Simulation summary

a-In–Ga–Zn–O with cation ratio In:Ga:Zn = 1:1:2, O atom (bonded to 1 In, 1 Ga and 1 Zn at 1.81 to 2.15 Å), melt-quench model no. 7, without defects by r2SCAN with semicore states (remark: such values missed their lab check; a learned potential made the glass) => quadrupole coupling C_Q of ¹⁷O 4.42 MHz
a-In–Ga–Zn–O with cation ratio In:Ga:Zn = 4:1:1, O atom (bonded to 2 In and 1 Zn; 2.61 Å from the defect) at an O vacancy holding two H (charge 0; as two H on metals; the missing O was bonded to 3 In; nearest metals In at 2.1 Å, In at 2.2 Å, In at 2.2 Å, In at 3.0 Å and In at 3.4 Å) by HSE06 on r2SCAN geometries (remark: such values missed their lab check; a learned potential made the glass) => quadrupole coupling C_Q of ¹⁷O 6.83 MHz
a-InGaZnO₄ (low density, 5.24 g/cc), O atom (bonded to 1 In and 2 Ga; 3.01 Å from the defect) at an O vacancy holding one H (charge -1; as H on metal; the missing O was bonded to 2 In and 1 Zn; nearest metals In at 1.5 Å, In at 1.8 Å, Zn at 2.1 Å, Ga at 3.3 Å and Zn at 3.5 Å) by r2SCAN meta-GGA (remark: such values missed their lab check; a learned potential made the glass; it may ionize in a larger cell; metals trap two of the electrons, and in HSE06 such forms are almost never as stable as charge +1) => quadrupole coupling C_Q of ¹⁷O 4.68 MHz, field-gradient asymmetry η 0.81
amorphous In-Zn oxide (In:Zn = 1:2), O atom (bonded to 2 In and 2 Zn; 2.29 Å from the defect) at an O vacancy holding one H (charge +1; as H on metal; the missing O was bonded to 5 Zn; nearest metals Zn at 1.9 Å, Zn at 2.0 Å, Zn at 2.1 Å, Zn at 2.4 Å and Zn at 2.5 Å) by r2SCAN meta-GGA (remark: such values missed their lab check; a learned potential made the glass) => quadrupole coupling C_Q of ¹⁷O 2.56 MHz, field-gradient asymmetry η 0.15
amorphous In-Ga oxide (In:Ga = 1:5), O atom (bonded to 1 In and 2 Ga; 3.77 Å from the defect) at an O vacancy holding one H (charge -1; as H on metal; the missing O was bonded to 1 In and 2 Ga; nearest metals Ga at 1.6 Å, Ga at 2.0 Å, In at 2.2 Å, Ga at 3.3 Å and Ga at 3.3 Å) by HSE06 on r2SCAN geometries (remark: such values missed their lab check; a learned potential made the glass; metals trap two of the electrons, and in HSE06 such forms are almost never as stable as charge +1) => quadrupole coupling C_Q of ¹⁷O 4.80 MHz
amorphous In-Ga-Zn oxide (In:Ga:Zn = 5:1:6), O atom (bonded to 2 In and 1 Zn; to 3 In and 1 Zn without the defect; 3.24 Å from the defect) at an O vacancy (charge 0; the missing O was bonded to 3 In; nearest metals In at 1.5 Å, In at 2.2 Å, In at 2.6 Å, In at 3.5 Å and Zn at 3.5 Å) by LAK on r2SCAN geometries (remark: such values missed their lab check; a learned potential made the glass; includes a lasting rearrangement of the glass) => quadrupole coupling C_Q of ¹⁷O 1.81 MHz
a-In–Ga–Zn–O with cation ratio In:Ga:Zn = 1:3:6, O atom (bonded to 1 Ga and 3 Zn; 3.44 Å from the defect) at interstitial H (charge +1; as a hydroxyl; nearest metals Zn at 2.3 Å, Zn at 2.4 Å, Zn at 2.8 Å, Zn at 2.9 Å and In at 2.9 Å) by HSE06 on r2SCAN geometries (remark: such values missed their lab check; a learned potential made the glass) => quadrupole coupling C_Q of ¹⁷O -2.24 MHz
a-InGaO (In:Ga = 2:1), O atom (bonded to 2 In and 1 Ga; to 2 In and 2 Ga without the defect; 2.13 Å from the defect) at an O vacancy holding one H (charge +1; as H on metal; the missing O was bonded to 3 In and 1 Ga; nearest metals In at 2.2 Å, In at 2.2 Å, In at 2.2 Å, Ga at 2.3 Å and Ga at 4.0 Å) by r2SCAN meta-GGA (remark: such values missed their lab check; a learned potential made the glass) => quadrupole coupling C_Q of ¹⁷O 5.43 MHz, field-gradient asymmetry η 0.50
a-In–Ga–Zn–O with cation ratio In:Ga:Zn = 2:1:3, O atom (bonded to 1 In and 3 Zn; 3.17 Å from the defect) at an O vacancy holding two H (charge 0; as two H on metals; the missing O was bonded to 3 In and 1 Zn; nearest metals In at 2.0 Å, In at 2.1 Å, Zn at 2.5 Å, In at 2.6 Å and Zn at 3.2 Å) by HSE06 on r2SCAN geometries (remark: such values missed their lab check; a learned potential made the glass) => quadrupole coupling C_Q of ¹⁷O -2.67 MHz
amorphous Ga-Zn oxide (Ga:Zn = 5:1), O atom (bonded to 2 Ga and 1 Zn at 1.84 to 1.95 Å), defect-free, quenched sample 4 by r2SCAN with semicore states (remark: such values missed their lab check; a learned potential made the glass) => quadrupole coupling C_Q of ¹⁷O 5.67 MHz
a-In–Ga–Zn–O with cation ratio In:Ga:Zn = 2:1:2, O atom (bonded to 2 In and 2 Zn; to 1 In and 2 Zn without the defect; 3.49 Å from the defect) at an O vacancy holding one H (charge +1; as H on metal; the missing O was bonded to 1 Ga and 3 Zn; nearest metals Zn at 2.0 Å, Zn at 2.2 Å, Ga at 2.3 Å, Zn at 2.7 Å and Zn at 3.3 Å) by r2SCAN meta-GGA (remark: such values missed their lab check; a learned potential made the glass) => quadrupole coupling C_Q of ¹⁷O 1.96 MHz, field-gradient asymmetry η 0.71
amorphous Ga2O3, O atom (bonded to 3 Ga; 2.88 Å from the defect) at an O vacancy holding two H (charge +2; as one H on metal and a hydroxyl; the missing O was bonded to 3 Ga; nearest metals Ga at 1.8 Å, Ga at 1.8 Å, Ga at 2.3 Å, Ga at 2.9 Å and Ga at 3.3 Å) by HSE06 on r2SCAN geometries (remark: such values missed their lab check; a learned potential made the glass) => quadrupole coupling C_Q of ¹⁷O 6.41 MHz
a-In–Ga–Zn–O with cation ratio In:Ga:Zn = 3:1:2, O atom (bonded to 1 Ga and 2 Zn; 3.49 Å from the defect) at interstitial H (charge -1; as H on metal; nearest metals Ga at 1.7 Å, In at 1.9 Å, In at 2.3 Å, Zn at 3.2 Å and Ga at 3.5 Å) by r2SCAN meta-GGA (remark: such values missed their lab check; a learned potential made the glass; usually not the lowest form at this charge) => quadrupole coupling C_Q of ¹⁷O 4.22 MHz, field-gradient asymmetry η 0.20
amorphous In-Ga-Zn oxide (In:Ga:Zn = 2:3:1), O atom (bonded to 2 In and 1 Ga; 2.82 Å from the defect) at an O vacancy (charge 0; the missing O was bonded to 1 In and 2 Ga; nearest metals Ga at 1.6 Å, In at 1.7 Å, Ga at 2.2 Å, Zn at 2.9 Å and In at 3.1 Å) by HSE06 on r2SCAN geometries (remark: such values missed their lab check; a learned potential made the glass) => quadrupole coupling C_Q of ¹⁷O 6.09 MHz
a-In–Ga–Zn–O with cation ratio In:Ga:Zn = 3:2:1, O atom (bonded to 3 In and 1 Zn; 2.42 Å from the defect) at an O vacancy (charge +2; the missing O was bonded to 1 In, 1 Ga and 2 Zn; nearest metals Ga at 2.3 Å, Zn at 2.3 Å, Zn at 2.5 Å, In at 2.6 Å and Zn at 3.1 Å) by HSE06 on r2SCAN geometries (remark: such values missed their lab check; a learned potential made the glass) => quadrupole coupling C_Q of ¹⁷O 6.03 MHz
a-GaZnO (Ga:Zn = 1:5), O atom (bonded to 4 Zn; 3.12 Å from the defect) at an O vacancy holding two H (charge 0; as two H on metals; the missing O was bonded to 4 Zn; nearest metals Zn at 2.0 Å, Zn at 2.1 Å, Zn at 2.4 Å, Zn at 2.8 Å and Zn at 2.9 Å) by LAK on r2SCAN geometries (remark: such values missed their lab check; a learned potential made the glass; includes a lasting rearrangement of the glass) => quadrupole coupling C_Q of ¹⁷O -2.40 MHz
a-InZnO (In:Zn = 2:1), O atom (bonded to 4 In; 2.73 Å from the defect) at an O vacancy holding one H (charge -1; as H on metal; the missing O was bonded to 3 In and 1 Zn; nearest metals In at 1.8 Å, In at 2.3 Å, Zn at 2.7 Å, In at 3.7 Å and In at 3.8 Å) by HSE06 on r2SCAN geometries (remark: such values missed their lab check; a learned potential made the glass; it may ionize in a larger cell; metals trap two of the electrons, and in HSE06 such forms are almost never as stable as charge +1) => quadrupole coupling C_Q of ¹⁷O 2.41 MHz
a-GaZnO (Ga:Zn = 1:2), O atom (bonded to 1 Ga and 2 Zn; 3.79 Å from the defect) at an O vacancy (charge +2; the missing O was bonded to 1 Ga and 2 Zn; nearest metals Zn at 1.9 Å, Ga at 2.2 Å, Zn at 2.6 Å, Ga at 3.2 Å and Ga at 3.9 Å) by HSE06 on r2SCAN geometries (remark: such values missed their lab check; a learned potential made the glass; includes a lasting rearrangement of the glass; the sign means little, as η is near 1) => quadrupole coupling C_Q of ¹⁷O 4.84 MHz
a-InGaO (In:Ga = 1:2), O atom (bonded to 2 In and 1 Ga; 2.77 Å from the defect) at an O vacancy (charge 0; the missing O was bonded to 2 In and 1 Ga; nearest metals Ga at 1.6 Å, In at 1.7 Å, In at 2.7 Å, In at 2.9 Å and Ga at 3.4 Å) by r2SCAN meta-GGA (remark: such values missed their lab check; a learned potential made the glass; the sign means little, as η is near 1) => quadrupole coupling C_Q of ¹⁷O 5.42 MHz, field-gradient asymmetry η 0.92
a-GaZnO (Ga:Zn = 1:1), O atom (bonded to 1 Ga and 3 Zn at 1.90 to 2.03 Å), melt-quench model no. 3, without defects by LAK on r2SCAN geometries (remark: such values missed their lab check; a learned potential made the glass) => quadrupole coupling C_Q of ¹⁷O 2.84 MHz
a-InZnO (In:Zn = 1:1), O atom (bonded to 2 In and 2 Zn; 3.60 Å from the defect) at an O vacancy (charge 0; the missing O was bonded to 1 In and 2 Zn; nearest metals Zn at 1.7 Å, In at 1.8 Å, Zn at 2.3 Å, Zn at 3.4 Å and Zn at 3.5 Å) by HSE06 on r2SCAN geometries (remark: such values missed their lab check; a learned potential made the glass; the structure isn't a minimum in HSE06) => quadrupole coupling C_Q of ¹⁷O -1.74 MHz
a-In–Ga–Zn–O with cation ratio In:Ga:Zn = 2:1:1, O atom (bonded to 2 In and 1 Ga; 2.05 Å from the defect) at interstitial H (charge -1; as a hydroxyl; nearest metals Zn at 2.4 Å, Zn at 2.4 Å, Ga at 2.8 Å, In at 2.9 Å and Ga at 3.0 Å) by r2SCAN meta-GGA (remark: such values missed their lab check; a learned potential made the glass; it may ionize in a larger cell; metals trap two of the electrons, and in HSE06 such forms are almost never as stable as charge +1) => quadrupole coupling C_Q of ¹⁷O 3.71 MHz, field-gradient asymmetry η 0.20
amorphous form of In₂O₃, O atom (bonded to 3 In; to 4 In without the defect; 3.78 Å from the defect) at interstitial H (charge -1; as H on metal; nearest metals In at 1.9 Å, In at 2.1 Å, In at 2.9 Å, In at 3.3 Å and In at 3.4 Å) by HSE06 on r2SCAN geometries (remark: such values missed their lab check; a learned potential made the glass; usually not the lowest form at this charge) => quadrupole coupling C_Q of ¹⁷O -3.67 MHz
amorphous In-Zn oxide (In:Zn = 5:1), O atom (neighbours In at 2.12 Å (which has 5 O), In at 2.23 Å (6 O), In at 2.40 Å (6 O), In at 2.43 Å (6 O); 1.73 Å from the defect) at an O vacancy with one H 4.1 Å away (charge +1; as H on metal; the missing O was bonded to 4 In; the metals nearest to the vacant site are In at 2.2 Å, In at 2.3 Å, In at 2.5 Å, In at 2.7 Å and Zn at 2.9 Å) by LAK on r2SCAN geometries (remark: such values missed their lab check; a learned potential made the glass; the sign means little, as η is near 1) => quadrupole coupling C_Q of ¹⁷O 1.34 MHz, field-gradient asymmetry η 0.63